Calculated properties

Mo3S5Se (R3) by r²SCAN+rVV10 (remark: doubtful) → direction-averaged hole mass m_h (harmonic mean) 1.171 m_e
B4P2AsSb (P3m1) by LMBJ → direction-averaged hole mass m_h (harmonic mean) 0.329 m_e
CsSiTe3 (P-1) by LDA (remark: doubtful: it relaxed to a cell whose proportions differ from the given one's by over 8%) → direction-averaged hole mass m_h (harmonic mean) 0.456 m_e
ordered Rb0.5K0.5CdCl2Br (I4/mmm) by PBEsol → direction-averaged hole mass m_h (harmonic mean) 0.492 m_e, Hill shear modulus 13.63 GPa, polycrystalline Young's modulus (Hill) 35.98 GPa, frequency of the highest optical mode at Γ in the computed cell 270.3 1/cm, polycrystalline Poisson's ratio ν (Hill average) 0.319, longitudinal acoustic velocity (polycrystalline average) 3.715 km s⁻¹
Te2P2S (R-3m) by PBEsol → direction-averaged hole mass m_h (harmonic mean) 0.246 m_e
LaPtSb (F-43m) by LDA → direction-averaged hole mass m_h (harmonic mean) 0.076 m_e
InGaAlN3 (Cm) by EV93 (remark: doubtful) → direction-averaged hole mass m_h (harmonic mean) 0.461 m_e
AuNCO (Cmcm) by r²SCAN+D3(BJ) (remark: doubtful) → direction-averaged hole mass m_h (harmonic mean) 0.499 m_e
ordered Ga0.8Al0.2P (I-4) by mTASK → direction-averaged hole mass m_h (harmonic mean) 0.271 m_e
SrCaMgTeO6 (Cm) by r²SCAN (remark: doubtful) → direction-averaged hole mass m_h (harmonic mean) 1.830 m_e
Rb2NaTlI4 (P2/m) by r²SCAN+rVV10+SOC → direction-averaged hole mass m_h (harmonic mean) 1.087 m_e
ordered Mg0.25Cd0.25Zn0.5Te (P-42m) by HLE17 → direction-averaged hole mass m_h (harmonic mean) 0.361 m_e
AsTeS2 (P1) by rVV10 (remark: doubtful) → direction-averaged hole mass m_h (harmonic mean) 0.363 m_e
MgCd4SeTe4 (R3m) by PBEsol+D3(BJ) → direction-averaged hole mass m_h (harmonic mean) 0.181 m_e
K2H2I3Br (P3m1) by r²SCAN → direction-averaged hole mass m_h (harmonic mean) 1.298 m_e, frequency of the highest optical mode at Γ in the computed cell 1359 1/cm, ΔE_mix vs. P63/mmc KHBr2 and P63/mmc KHI2 1.751 meV atom⁻¹
SnHg3S4 (P-43m) by TM → direction-averaged hole mass m_h (harmonic mean) 0.927 m_e
Zn3STe2 (Imm2) by r²SCAN+rVV10 → direction-averaged hole mass m_h (harmonic mean) 0.266 m_e
InAl2P2N (P3m1) by r²SCAN → direction-averaged hole mass m_h (harmonic mean) 0.295 m_e
AuBiO4 (I-4) by HSE06 (remark: doubtful) → direction-averaged hole mass m_h (harmonic mean) 3.260 m_e
Mg3InAlS6 (R3m) by rVV10 → direction-averaged hole mass m_h (harmonic mean) 0.706 m_e, Hill shear modulus 15.70 GPa, polycrystalline Young's modulus (Hill) 43.11 GPa, C11 77.05 GPa, C12 47.46 GPa
Ba2SnS4 (Ama2) by PBEsol → direction-averaged hole mass m_h (harmonic mean) 0.758 m_e, Hill shear modulus 15.05 GPa, polycrystalline Young's modulus (Hill) 38.94 GPa, polycrystalline Poisson's ratio ν (Hill average) 0.293, longitudinal acoustic velocity (polycrystalline average) 3.491 km s⁻¹
InPS2Se2 (P1) by r²SCAN (remark: doubtful) → direction-averaged hole mass m_h (harmonic mean) 0.804 m_e
BeCd4SeTe4 (R3m) by PBEsol+D3(BJ) → direction-averaged hole mass m_h (harmonic mean) 0.185 m_e
GeGaAsS (P3m1) by TM → direction-averaged hole mass m_h (harmonic mean) 0.354 m_e
ordered Hg0.4Zn0.6S0.4Te0.6 (R3m) by HSE06 (remark: doubtful: the gap is so narrow that the bands may be inverted) → direction-averaged hole mass m_h (harmonic mean) 0.175 m_e
LiCu3O2 (P2) by r²SCAN (remark: doubtful) → direction-averaged hole mass m_h (harmonic mean) 0.658 m_e
In2Ga3N5 (R3m) by PBEsol (remark: doubtful: the gap is so narrow that the bands may be inverted) → direction-averaged hole mass m_h (harmonic mean) 0.153 m_e
magnesite (magnesium carbonate) (R-3c), -0.75% (0001) biaxial strain by WC → direction-averaged hole mass m_h (harmonic mean) 2.894 m_e, strain-induced change in total energy 0.926 meV atom⁻¹, avg. in-plane stress (+ = tension) -2.123 GPa
Sr2SF2 (P-3m1) by GLLB-SC (remark: doubtful) → direction-averaged hole mass m_h (harmonic mean) 1.784 m_e
NbRhPb (F-43m) by TASK (remark: doubtful) → direction-averaged hole mass m_h (harmonic mean) 0.571 m_e
Cs3Ta2BiO9 (P-3m1) by r²SCAN (remark: doubtful) → direction-averaged hole mass m_h (harmonic mean) 1.433 m_e
BaMgSe2 (Pmmn) by PBEsol → direction-averaged hole mass m_h (harmonic mean) 0.596 m_e, Hill shear modulus 22.11 GPa, polycrystalline Young's modulus (Hill) 56.93 GPa, frequency of the highest optical mode at Γ in the computed cell 287.6 1/cm, polycrystalline Poisson's ratio ν (Hill average) 0.288, longitudinal acoustic velocity (polycrystalline average) 3.954 km s⁻¹